First-principles data

tetragonal Be<sub>12</sub>Ta (I4/mmm, No. 139) was studied in r2SCAN+rVV10, where its average DOS within approximately ±0.4 eV of the Fermi level equals 0.180 states/eV per atom.
Within r2SCAN, orthorhombic MgInAlO<sub>4</sub> (Imma, No. 74) (-2.25% (001) biaxial strain, out-of-plane dimension fixed) is found to have an average electron effective mass of 0.34 m0.